## InTe in Fm-3m, S substituting for Te, 1 in 16
DFT-r2SCAN results
remark: doubtful
substitution energy E_sub: 0.00 eV